BaAgSb (10-10) [P6$_{3}$/mmc] grown on GaN (110) [F-43m]; r2SCAN+rVV10; ideal work of separation 0.858 J/m²; shortest film–substrate distance 2.29 Å; interfacial dipole shift -0.564 eV
Cu$_{3}$Sn (100) [Pmmn] grown on BAs (110) [F-43m]; r2SCAN+rVV10 (remark: this method failed a lab check: work of separation); ideal work of separation 1.62 J/m²
CoGa (111) [Pm-3m] grown on Al$_{2}$O$_{3}$ (0001) [R-3c]; r2SCAN+rVV10 (remark: this method failed a lab check: work of separation); ideal work of separation 1.48 J/m²
Fm-3m Ir(100) on Pm-3m SrTiO3(100); r2SCAN+rVV10 (remark: this method failed a lab check: work of separation); ideal work of separation 2.93 J/m²
Fm-3m NiSi2(111) on Fm-3m DyH2(111); r2SCAN+rVV10; ideal work of separation 2.96 J/m²; shortest film–substrate distance 2.89 Å; work function of NiSi$_{2}$ minus that of DyH$_{2}$ 1.48 eV
GaP (110) [F-43m] grown on Y$_{3}$TaO$_{7}$ (100) [C222$_{1}$]; r2SCAN+rVV10; ideal work of separation 0.903 J/m²; shortest film–substrate distance 1.91 Å; interfacial dipole shift 2.01 eV
CaO (100) [Fm-3m] grown on SnO (001) [P4/nmm]; r2SCAN+rVV10; ideal work of separation 0.296 J/m²; shortest film–substrate distance 3.65 Å; interfacial dipole shift -0.396 eV
SrO (100) [Fm-3m] grown on SrIn$_{2}$P$_{2}$ (0001) [P6$_{3}$/mmc]; r2SCAN+rVV10; ideal work of separation 0.759 J/m²; shortest film–substrate distance 2.18 Å; interfacial dipole shift -2.84 eV